DFT results

With HSE06, we obtain for substitutional S on the O site in alpha-quartz SiO2 in #154 (charge +1, spin 1/2, about C1 symmetry, nucleus: O with 2 Si at 1.58 to 1.63 Å, 3.01 Å from the atom with the most spin) a ¹⁷O A_iso of -2.40 MHz, a uniaxial hyperfine constant b of the oxygen-17 nucleus (A∥ = a + 2b) of -5.31 MHz, a ¹⁷O quadrupolar coupling constant CQ of -5.37 MHz, a η of 0.32, a Voronoi atomic spin population ρ of 0.029 electrons and a local s-channel spin population (PAW-sphere projection) of 0.001 electrons.

Calculations on the gas-phase dissociative ionization e⁻ + BH3(thf) → BH3 + THF⁺ + 2 e⁻ (thf: tetrahydrofuran) with PBE0-D3(BJ)//ωB97X-D3(BJ) (remark: not checked against measurements) yield a thermochemical threshold Eth(0 K) of 9.96 eV.